Calculated properties

formula  case  method  remark  harmonic wavenumber [cm-1]  harmonic wavenumber with D in place of H [cm-1]
amorphous SiO2 with 4.1 OH/nm²  band of the Si-O stretch of O bonded to Hf and Si (mixed with the Si-O stretch of OH bonded to Si; one mode per cell) at the reacting site before the step O-H* + O-Hf(C5H5)(NMe2)2* → (O)2Hf(C5H5)(NMe2)* + HNMe2 (earlier: HfCp(NMe2)3 binds at O-H and loses NMe2 as HNMe2), 1.5 nm² per periodic cell  r2SCAN+rVV10  such values missed their lab check in r2SCAN+rVV10; one small patch, and a learned potential made the glass  984  984